Calculated properties

carborundum (space group P-6m2, #187), (11-20) slab, thickness t = 9.3 Å
functional: GGA-PBEsol
ionization energy: 5.05 eV
measured: SiC (cubic, F-43m): ionisation energy 7 eV (photoemission threshold)

tungsten(IV) oxide (space group R3m, #160), 2D sheet, 1 ML
functional: GGA-PBE
ionization energy: 6.74 eV

rhombohedral cadmium metatitanate, (10-11) slab, thickness t = 13.0 Å
functional: GGA-PBEsol
ionization energy: 6.26 eV

magnesium monoxide (space group Fm-3m, #225), (001) slab, thickness t = 16.8 Å
functional: r2SCAN meta-GGA
ionization energy: 5.47 eV
measured: MgO (Fm-3m): ionisation energy 9.1 eV (UPS)

polar orthorhombic zirconium(IV) oxide, (100) slab, thickness t = 7.9 Å
functional: GGA-PBEsol
ionization energy: 7.35 eV

Pd2TeSe3 (space group P21, #4), 2D sheet, 2 monolayers
functional: r2SCAN meta-GGA
remark: doubtful
ionization energy: 4.93 eV

GaInSSe (space group R3m, #160), 2D sheet, 2 monolayers
functional: PBE0@PBE
remark: doubtful
ionization energy: 6.62 eV

zinc monoselenide, thin film exposing the (110) face, thickness ~8 Å, Te replacing the outermost Se atoms
functional: HSE06 hybrid DFT
ionization energy: 5.55 eV

indium gallium aluminum phosphide (In2GaAl2P5) (space group Cm, #8), (010) slab, thickness t = 8.0 Å
functional: HSE06@PBE
ionization energy: 5.93 eV

α-germanium(II) telluride, (11-20) slab, thickness t = 10.5 Å
functional: GGA-PBE
ionization energy: 4.87 eV

Sn2Sb2SeTe4 (space group Cm), (010) surface, 6.1 Å film
functional: r2SCAN meta-GGA
ionization energy: 4.27 eV

ZrGeO4 (space group I-4m2), (100) surface, 7.6 Å film
functional: GGA-PBE
ionization energy: 6.61 eV

TlI (space group Cmcm), sheet, 4 layers
functional: rev-vdW-DF2
ionization energy: 5.23 eV
measured: TlI (Cmcm): ionisation energy 5.6 eV (p-type)

Bi4Sb2Te9 (space group C2/m, #12), 2D sheet, 1 ML
functional: PBE+D3(BJ)
ionization energy: 5.13 eV

Al4GaAs4Sb (space group R3m, #160), (11-20) slab, thickness t = 8.2 Å
functional: GGA-PBE
ionization energy: 5.08 eV

PbBrI (space group R3m, #160), 2D sheet, 3 monolayers
functional: vdW-DF-cx
remark: doubtful
ionization energy: 6.29 eV

orthorhombic MgSiN2 (space group Pna21), (100) surface, 10.6 Å film
functional: PW91
ionization energy: 4.80 eV

zirconium hafnium oxide (ZrHf3O8) (space group Cmmm, #65), (100) slab, thickness t = 10.3 Å
functional: revPBE
ionization energy: 6.75 eV

PbSnSTe (space group Cm, #8), (010) slab, thickness t = 8.8 Å
functional: r2SCAN meta-GGA
ionization energy: 4.73 eV

M'-YTaO4 (space group P2/c), (010) surface, 10.8 Å film
functional: GGA-PBEsol
ionization energy: 7.62 eV

epsilon-InSe (space group P-6m2), sheet, 3 layers
functional: PBE+D3(BJ)
ionization energy: 5.48 eV

LaNaOSe (space group R3m, #160), (11-20) slab, thickness t = 8.0 Å
functional: r2SCAN meta-GGA
ionization energy: 4.82 eV

CdHgSe2 (space group P3m1), (11-20) surface, 4.3 Å film
functional: GGA-PBEsol
ionization energy: 5.67 eV

beta-NaS (space group P63/mmc), (11-20) surface, 4.5 Å film
functional: GGA-PBEsol
ionization energy: 3.73 eV